Relaxed structures from a DFT study of interstitial As at the Frank partial of interstitial type in Si (Fd-3m)

They can include metastable forms and reference structures, such as a clean host or a free molecule. Learned potentials proposed many of the starting structures, and made any amorphous part.

The defect in the dipole's cell (AsSi624, net moment 1 μB), relaxed in r2SCAN:
625
Lattice="20.0514 -20.3168 -0.0005 20.2121 20.3168 -0.0013 0 0 15.3992" pbc="T T T"
Si 25.353 -12.412 0.023
Si 18.648 -9.751 0.025
Si 14.119 -9.125 0.015
Si 20.897 -9.014 0.043
Si 29.923 4.316 0.033
Si 29.97 6.678 0.009
Si 25.583 6.804 0.038
Si 18.812 9.021 0.036
Si 25.598 9.197 0.004
Si 21.061 9.772 0.015
Si 14.339 12.39 0.019
Si 25.369 -10.073 0.061
Si 27.655 -9.556 0.106
Si 27.657 -7.181 0.125
Si 14.138 -6.738 0.051
Si 20.922 -6.664 0.081
Si 23.201 -5.987 0.1
Si 16.374 -5.881 0.072
Si 23.244 -3.611 0.138
Si 16.39 -3.504 0.121
Si 11.805 -2.793 0.124
Si 18.668 -2.733 0.128
Si 21.072 2.749 0.114
Si 27.938 2.827 0.09
Si 23.361 3.524 0.094
Si 16.467 3.603 0.137
Si 23.357 5.91 0.057
Si 16.511 5.978 0.097
Si 9.783 6.545 0.133
Si 18.791 6.669 0.075
Si 12.051 7.12 0.12
Si 12.05 9.496 0.104
Si 14.33 10.045 0.057
Si 29.939 -6.668 0.16
Si 29.961 -4.307 0.236
Si 25.531 -2.915 0.164
Si 18.724 -0.362 0.188
Si 21.002 0.376 0.184
Si 14.179 2.892 0.166
Si 9.76 4.153 0.178
Si 25.531 -0.491 0.274
Si 14.182 0.476 0.28
Si 11.918 -0.288 0.429
Si 27.805 0.243 0.414
Si 8.283 -1.327 1.473
Si 5.995 -1.129 1.596
Si 33.642 1.167 1.595
Si 31.348 1.362 1.556
Si 19.701 -19.143 1.74
Si 35.833 -1.943 1.749
Si 33.733 -1.096 1.688
Si 5.935 1.13 1.652
Si 3.821 1.953 1.738
Si 37.762 1.987 1.717
Si 22.055 18.355 1.725
Si 19.902 19.162 1.742
Si 17.561 -15.987 1.85
Si 6.386 -4.748 1.845
Si 8.506 -3.617 1.847
Si 19.928 15.219 1.849
Si 22.121 16.015 1.831
Si 24.112 -16.067 1.871
Si 19.755 -15.202 1.862
Si 26.441 -13.266 1.946
Si 13.075 -13.175 1.882
Si 19.751 -12.87 1.904
Si 15.26 -12.208 1.898
Si 21.986 -12.15 1.923
Si 15.27 -9.85 1.934
Si 10.806 -9.526 1.907
Si 10.865 -7.158 1.897
Si 33.334 -4.746 1.899
Si 35.622 -4.246 1.871
Si 31.178 3.68 1.872
Si 6.358 4.729 1.9
Si 33.298 4.813 1.857
Si 28.813 7.289 1.928
Si 22.213 9.031 1.943
Si 28.886 9.651 1.916
Si 24.438 9.897 1.926
Si 17.709 12.156 1.913
Si 24.442 12.256 1.888
Si 19.942 12.886 1.894
Si 13.258 13.242 1.948
Si 26.621 13.245 1.874
Si 28.746 -10.468 2.033
Si 22.008 -9.816 1.964
Si 24.285 -9.198 1.986
Si 17.5 -9.007 1.952
Si 24.307 -6.836 2.021
Si 17.52 -6.646 1.992
Si 26.589 -6.229 2.045
Si 12.981 -5.999 1.979
Si 19.782 -5.882 2.008
Si 12.975 -3.571 2.04
Si 19.816 -3.519 2.048
Si 24.488 2.738 2.039
Si 19.91 3.529 2.038
Si 26.742 3.598 2.009
Si 19.937 5.893 2.001
Si 26.735 6.048 1.963
Si 13.122 6.19 2.046
Si 22.2 6.665 1.981
Si 15.401 6.819 2.019
Si 8.696 7.474 2.043
Si 15.422 9.183 1.983
Si 17.695 9.819 1.957
Si 10.969 10.391 2.043
Si 31.02 -7.561 2.063
Si 26.622 -3.822 2.08
Si 28.902 -3.196 2.135
Si 22.103 -2.796 2.064
Si 15.235 -2.722 2.052
Si 22.134 -0.419 2.117
Si 17.581 0.426 2.12
Si 17.618 2.801 2.062
Si 10.798 3.149 2.137
Si 13.082 3.789 2.083
Si 15.314 -0.332 2.177
Si 24.399 0.34 2.165
Si 28.814 -0.749 2.426
Si 10.876 0.718 2.43
Si 8.815 -0.059 3.334
Si 30.835 0.066 3.382
Si 5.009 -1.914 3.542
Si 34.634 1.959 3.541
Si 32.518 -1.587 3.596
Si 2.848 -1.156 3.645
Si 36.784 1.179 3.648
Si 7.135 1.597 3.573
Si 20.723 -18.343 3.673
Si 36.828 -1.135 3.671
Si 2.811 1.156 3.659
Si 18.911 18.357 3.684
Si 20.828 -16.003 3.78
Si 23.045 -15.27 3.8
Si 16.46 -15.213 3.774
Si 23.076 -12.957 3.843
Si 16.426 -12.891 3.815
Si 18.641 -12.093 3.83
Si 11.955 -10.198 3.825
Si 7.581 -7.669 3.808
Si 9.713 -6.508 3.81
Si 5.176 -4.2 3.758
Si 9.734 -4.125 3.795
Si 32.245 -3.88 3.815
Si 7.443 3.876 3.822
Si 29.951 4.2 3.81
Si 34.503 4.25 3.766
Si 29.985 6.592 3.812
Si 32.112 7.756 3.804
Si 27.739 10.29 3.835
Si 21.057 12.114 3.823
Si 23.266 12.932 3.804
Si 16.621 12.954 3.841
Si 16.644 15.269 3.796
Si 23.221 15.253 3.763
Si 18.856 16.013 3.774
Si 25.356 -12.407 3.871
Si 25.373 -10.065 3.908
Si 18.646 -9.753 3.872
Si 14.113 -9.137 3.859
Si 20.896 -9.014 3.89
Si 14.136 -6.747 3.897
Si 20.921 -6.663 3.929
Si 23.2 -5.984 3.947
Si 16.37 -5.886 3.919
Si 23.346 5.907 3.913
Si 16.513 5.977 3.947
Si 18.792 6.668 3.925
Si 25.576 6.785 3.886
Si 18.811 9.021 3.885
Si 25.598 9.185 3.852
Si 21.059 9.771 3.864
Si 14.332 10.042 3.908
Si 14.346 12.386 3.871
Si 27.66 -9.546 3.951
Si 27.657 -7.166 3.965
Si 29.924 -6.596 3.978
Si 29.938 -4.197 4.02
Si 23.241 -3.609 3.985
Si 16.387 -3.508 3.969
Si 25.526 -2.906 4.009
Si 11.805 -2.792 3.974
Si 18.663 -2.736 3.976
Si 18.716 -0.365 4.037
Si 20.989 0.374 4.032
Si 21.054 2.746 3.972
Si 27.902 2.821 3.954
Si 14.183 2.893 4.017
Si 23.331 3.525 3.96
Si 16.473 3.603 3.987
Si 9.759 4.151 4.027
Si 9.783 6.542 3.982
Si 12.053 7.109 3.97
Si 12.056 9.48 3.954
Si 25.511 -0.483 4.119
Si 14.185 0.477 4.131
Si 11.921 -0.287 4.279
Si 27.764 0.291 4.255
Si 8.279 -1.325 5.32
Si 31.367 1.386 5.305
Si 5.99 -1.128 5.446
Si 33.652 1.16 5.44
Si 33.713 -1.104 5.522
Si 5.928 1.131 5.503
Si 19.721 -19.144 5.603
Si 35.82 -1.944 5.593
Si 3.813 1.952 5.589
Si 37.788 1.988 5.586
Si 22.064 18.353 5.587
Si 19.914 19.161 5.609
Si 24.111 -16.069 5.723
Si 17.556 -15.986 5.689
Si 19.752 -15.202 5.706
Si 13.075 -13.176 5.72
Si 19.75 -12.871 5.749
Si 15.259 -12.209 5.741
Si 10.807 -9.538 5.745
Si 10.866 -7.166 5.74
Si 6.382 -4.741 5.693
Si 33.33 -4.744 5.739
Si 35.621 -4.248 5.716
Si 8.504 -3.614 5.693
Si 31.184 3.683 5.704
Si 33.3 4.813 5.696
Si 28.836 7.239 5.745
Si 28.898 9.616 5.745
Si 24.437 12.263 5.731
Si 19.945 12.884 5.747
Si 26.615 13.254 5.718
Si 19.934 15.216 5.704
Si 22.126 16.012 5.686
Si 26.44 -13.267 5.794
Si 21.986 -12.151 5.77
Si 15.269 -9.852 5.778
Si 22.006 -9.817 5.811
Si 24.283 -9.201 5.834
Si 17.499 -9.009 5.798
Si 17.517 -6.649 5.839
Si 12.982 -6.003 5.824
Si 6.357 4.728 5.75
Si 26.733 6.046 5.816
Si 22.196 6.668 5.835
Si 22.209 9.034 5.794
Si 15.423 9.181 5.834
Si 17.696 9.816 5.81
Si 24.431 9.906 5.763
Si 17.712 12.152 5.769
Si 13.255 13.243 5.791
Si 28.743 -10.469 5.877
Si 31.013 -7.553 5.868
Si 24.303 -6.839 5.867
Si 26.585 -6.233 5.89
Si 19.779 -5.885 5.856
Si 26.615 -3.827 5.919
Si 12.976 -3.573 5.887
Si 19.811 -3.522 5.897
Si 22.096 -2.8 5.911
Si 15.236 -2.723 5.901
Si 24.481 2.735 5.895
Si 17.618 2.8 5.918
Si 19.909 3.529 5.899
Si 26.733 3.602 5.868
Si 13.082 3.788 5.934
Si 19.934 5.894 5.855
Si 13.122 6.189 5.899
Si 15.401 6.818 5.87
Si 8.695 7.473 5.89
Si 10.965 10.396 5.87
Si 28.893 -3.191 5.966
Si 22.115 -0.422 5.965
Si 15.317 -0.333 6.029
Si 24.37 0.336 6.009
Si 17.585 0.425 5.974
Si 10.798 3.149 5.986
Si 28.783 -0.741 6.248
Si 10.875 0.718 6.279
Si 30.825 0.087 7.119
Si 8.815 -0.06 7.183
Si 5.015 -1.915 7.397
Si 32.482 -1.588 7.423
Si 7.136 1.598 7.421
Si 34.629 1.964 7.384
Si 20.725 -18.343 7.539
Si 2.857 -1.154 7.502
Si 36.804 -1.136 7.523
Si 2.814 1.157 7.519
Si 36.777 1.179 7.501
Si 18.894 18.358 7.54
Si 20.818 -16.002 7.63
Si 23.038 -15.272 7.65
Si 16.469 -15.211 7.618
Si 7.582 -7.669 7.642
Si 9.713 -6.507 7.65
Si 5.178 -4.201 7.611
Si 9.733 -4.124 7.639
Si 34.514 4.257 7.604
Si 32.124 7.765 7.645
Si 23.224 15.249 7.617
Si 16.639 15.272 7.645
Si 18.853 16.013 7.624
Si 23.069 -12.961 7.693
Si 16.429 -12.889 7.659
Si 25.351 -12.414 7.719
Si 18.642 -12.094 7.677
Si 11.96 -10.191 7.667
Si 18.644 -9.755 7.719
Si 14.118 -9.133 7.705
Si 20.893 -9.019 7.739
Si 14.139 -6.744 7.744
Si 32.237 -3.889 7.655
Si 7.444 3.877 7.672
Si 29.969 4.201 7.656
Si 30.001 6.598 7.655
Si 25.569 6.827 7.716
Si 18.812 9.021 7.739
Si 25.591 9.212 7.688
Si 21.06 9.773 7.716
Si 27.745 10.289 7.658
Si 21.059 12.115 7.676
Si 14.341 12.387 7.717
Si 23.27 12.927 7.657
Si 16.617 12.956 7.691
Si 25.365 -10.076 7.755
Si 27.652 -9.56 7.798
Si 27.646 -7.185 7.808
Si 20.914 -6.67 7.777
Si 29.924 -6.653 7.796
Si 23.191 -5.998 7.795
Si 16.373 -5.884 7.768
Si 29.941 -4.285 7.802
Si 23.227 -3.623 7.832
Si 16.389 -3.506 7.819
Si 11.805 -2.793 7.821
Si 18.667 -2.734 7.828
Si 21.067 2.749 7.831
Si 27.914 2.82 7.8
Si 23.353 3.528 7.824
Si 16.468 3.603 7.838
Si 23.352 5.914 7.764
Si 16.511 5.978 7.799
Si 9.782 6.545 7.831
Si 18.79 6.669 7.777
Si 12.05 7.121 7.818
Si 12.049 9.497 7.798
Si 14.33 10.043 7.756
Si 25.511 -2.937 7.854
Si 18.725 -0.363 7.894
Si 21.004 0.375 7.894
Si 14.179 2.892 7.868
Si 9.76 4.152 7.877
Si 25.468 -0.515 7.953
Si 14.183 0.476 7.981
Si 11.919 -0.288 8.127
Si 27.699 0.245 8.078
Si 31.369 1.418 9.038
Si 8.286 -1.328 9.171
Si 5.998 -1.129 9.297
Si 33.645 1.172 9.286
Si 33.674 -1.091 9.35
Si 5.937 1.131 9.354
Si 3.824 1.954 9.441
Si 37.761 1.988 9.449
Si 22.059 18.354 9.436
Si 19.701 -19.143 9.461
Si 17.543 -15.986 9.544
Si 6.388 -4.751 9.542
Si 8.507 -3.619 9.543
Si 35.792 -1.935 9.452
Si 33.326 4.827 9.535
Si 22.123 16.013 9.536
Si 19.908 19.163 9.458
Si 24.11 -16.066 9.572
Si 19.742 -15.206 9.559
Si 26.439 -13.265 9.645
Si 13.089 -13.158 9.562
Si 19.74 -12.877 9.601
Si 15.272 -12.202 9.587
Si 21.976 -12.163 9.621
Si 15.274 -9.844 9.626
Si 10.815 -9.522 9.587
Si 17.504 -9.005 9.647
Si 10.864 -7.153 9.584
Si 33.324 -4.748 9.58
Si 35.613 -4.244 9.565
Si 31.207 3.718 9.57
Si 6.357 4.73 9.6
Si 26.734 6.117 9.635
Si 28.856 7.282 9.579
Si 22.212 9.036 9.644
Si 28.896 9.648 9.58
Si 24.438 9.9 9.62
Si 17.708 12.157 9.621
Si 24.442 12.258 9.586
Si 19.943 12.886 9.597
Si 13.25 13.24 9.64
Si 26.624 13.242 9.566
Si 19.929 15.219 9.556
Si 28.742 -10.467 9.729
Si 21.993 -9.832 9.661
Si 24.268 -9.226 9.683
Si 31.006 -7.541 9.728
Si 24.277 -6.873 9.717
Si 17.521 -6.644 9.689
Si 26.554 -6.289 9.74
Si 12.984 -5.998 9.671
Si 19.783 -5.882 9.707
Si 12.975 -3.571 9.736
Si 19.817 -3.517 9.748
Si 28.872 -3.411 9.742
Si 19.905 3.53 9.746
Si 26.766 3.702 9.666
Si 19.936 5.895 9.705
Si 13.12 6.194 9.746
Si 22.198 6.671 9.684
Si 15.399 6.821 9.72
Si 8.695 7.475 9.741
Si 15.42 9.184 9.684
Si 17.694 9.819 9.661
Si 10.962 10.405 9.726
Si 26.569 -3.905 9.763
Si 22.106 -2.799 9.766
Si 15.237 -2.722 9.751
Si 22.149 -0.417 9.83
Si 17.583 0.426 9.823
Si 24.527 2.746 9.761
Si 17.615 2.801 9.766
Si 10.797 3.15 9.836
Si 13.08 3.792 9.782
Si 28.636 -1.078 9.931
Si 15.315 -0.332 9.878
Si 24.427 0.336 9.882
Si 10.877 0.718 10.129
As 30.647 -0.113 10.642
Si 8.819 -0.062 11.034
Si 5.018 -1.918 11.243
Si 32.503 -1.619 11.278
Si 2.86 -1.156 11.348
Si 7.141 1.597 11.272
Si 34.566 1.973 11.257
Si 20.73 -18.342 11.383
Si 36.794 -1.127 11.371
Si 2.818 1.156 11.364
Si 36.73 1.187 11.362
Si 18.886 18.362 11.386
Si 20.819 -16.002 11.479
Si 23.039 -15.271 11.5
Si 16.454 -15.211 11.476
Si 23.069 -12.96 11.544
Si 16.419 -12.887 11.516
Si 18.635 -12.097 11.531
Si 11.984 -10.126 11.519
Si 7.585 -7.676 11.498
Si 9.717 -6.512 11.505
Si 5.18 -4.205 11.458
Si 9.733 -4.128 11.492
Si 32.221 -3.914 11.502
Si 7.444 3.877 11.522
Si 34.489 4.268 11.473
Si 30.15 4.492 11.542
Si 30.079 6.8 11.505
Si 32.199 7.857 11.499
Si 25.6 9.198 11.55
Si 27.753 10.28 11.518
Si 21.059 12.115 11.525
Si 23.271 12.927 11.507
Si 16.613 12.964 11.542
Si 23.225 15.249 11.466
Si 16.628 15.282 11.5
Si 18.845 16.017 11.474
Si 25.352 -12.413 11.571
Si 25.365 -10.075 11.609
Si 18.639 -9.757 11.572
Si 14.141 -9.103 11.557
Si 20.887 -9.026 11.591
Si 14.146 -6.724 11.595
Si 20.908 -6.679 11.63
Si 23.185 -6.018 11.649
Si 16.381 -5.874 11.619
Si 28.118 3.332 11.569
Si 23.355 5.915 11.611
Si 16.51 5.978 11.648
Si 18.79 6.67 11.626
Si 25.585 6.804 11.582
Si 18.812 9.022 11.587
Si 12.048 9.497 11.65
Si 21.06 9.773 11.566
Si 14.328 10.046 11.607
Si 14.338 12.391 11.569
Si 27.654 -9.56 11.653
Si 27.646 -7.184 11.667
Si 29.921 -6.635 11.675
Si 29.92 -4.255 11.714
Si 23.219 -3.651 11.686
Si 16.393 -3.5 11.669
Si 25.502 -2.986 11.712
Si 11.806 -2.795 11.672
Si 18.671 -2.731 11.678
Si 18.724 -0.361 11.74
Si 21.001 0.377 11.738
Si 21.063 2.749 11.672
Si 14.178 2.893 11.717
Si 23.345 3.531 11.659
Si 16.467 3.604 11.688
Si 9.759 4.154 11.727
Si 9.782 6.546 11.682
Si 12.05 7.121 11.668
Si 25.49 -0.58 11.846
Si 14.182 0.477 11.831
Si 11.919 -0.288 11.978
Si 29.313 1.359 12.009
Si 27.828 -0.426 12.074
Si 8.286 -1.328 13.021
Si 5.998 -1.13 13.146
Si 33.465 1.203 13.108
Si 33.614 -1.058 13.231
Si 5.937 1.13 13.202
Si 19.707 -19.143 13.3
Si 35.745 -1.908 13.277
Si 3.824 1.953 13.288
Si 37.769 1.988 13.285
Si 22.063 18.353 13.281
Si 19.913 19.163 13.299
Si 24.111 -16.067 13.421
Si 17.547 -15.986 13.394
Si 19.745 -15.203 13.408
Si 13.106 -13.098 13.442
Si 10.865 -7.155 13.445
Si 6.388 -4.751 13.392
Si 33.312 -4.741 13.447
Si 35.596 -4.223 13.413
Si 8.507 -3.619 13.394
Si 31.198 1.654 13.4
Si 33.373 4.911 13.437
Si 24.442 12.257 13.436
Si 19.943 12.887 13.446
Si 26.623 13.242 13.418
Si 19.928 15.22 13.402
Si 22.124 16.012 13.384
Si 26.44 -13.266 13.496
Si 19.743 -12.873 13.452
Si 15.287 -12.172 13.453
Si 21.98 -12.156 13.472
Si 15.283 -9.823 13.486
Si 22.001 -9.823 13.513
Si 10.817 -9.525 13.451
Si 24.278 -9.212 13.537
Si 17.511 -8.995 13.503
Si 17.524 -6.636 13.542
Si 12.985 -5.999 13.527
Si 6.358 4.729 13.45
Si 26.75 6.082 13.515
Si 22.2 6.67 13.532
Si 28.857 7.282 13.453
Si 22.213 9.035 13.493
Si 15.42 9.184 13.533
Si 28.895 9.649 13.455
Si 17.694 9.819 13.508
Si 24.439 9.899 13.473
Si 17.709 12.156 13.467
Si 13.248 13.245 13.493
Si 28.742 -10.468 13.582
Si 31.008 -7.547 13.591
Si 24.297 -6.854 13.573
Si 26.58 -6.259 13.6
Si 19.785 -5.878 13.559
Si 26.61 -3.861 13.639
Si 12.975 -3.571 13.589
Si 19.819 -3.515 13.599
Si 22.107 -2.798 13.614
Si 15.237 -2.722 13.601
Si 24.532 2.741 13.564
Si 17.615 2.801 13.614
Si 19.907 3.53 13.593
Si 26.799 3.643 13.551
Si 13.079 3.792 13.632
Si 31.231 3.939 13.553
Si 19.937 5.895 13.552
Si 13.12 6.194 13.596
Si 15.399 6.821 13.569
Si 8.695 7.474 13.592
Si 10.963 10.401 13.58
Si 22.142 -0.417 13.666
Si 15.315 -0.332 13.728
Si 24.414 0.339 13.725
Si 17.583 0.427 13.672
Si 10.797 3.15 13.686
Si 28.926 -3.383 13.759
Si 10.876 0.718 13.979
Si 28.872 -1.045 14.131
Si 8.817 -0.062 14.884
Si 30.822 0.045 15.028
Si 34.554 1.961 15.05
Si 5.017 -1.919 15.092
Si 7.139 1.597 15.122
Si 20.731 -18.343 15.227
Si 32.508 -1.593 15.188
Si 2.859 -1.156 15.195
Si 36.786 -1.13 15.201
Si 2.819 1.156 15.211
Si 36.722 1.186 15.181
Si 18.88 18.363 15.218
Si 20.82 -16.002 15.328
Si 23.04 -15.271 15.349
Si 16.476 -15.213 15.335
Si 5.18 -4.206 15.308
Si 9.732 -4.126 15.344
Si 34.522 4.254 15.338
Si 23.225 15.249 15.315
Si 16.628 15.282 15.338
Si 18.845 16.018 15.319
Si 23.071 -12.959 15.393
Si 16.43 -12.888 15.372
Si 18.643 -12.092 15.384
Si 11.958 -10.175 15.384
Si 7.582 -7.67 15.354
Si 9.714 -6.509 15.36
Si 32.24 -3.893 15.378
Si 7.445 3.877 15.372
Si 32.122 7.788 15.37
Si 27.746 10.289 15.381
Si 21.059 12.114 15.373
Si 23.271 12.926 15.357
Si 16.613 12.964 15.385
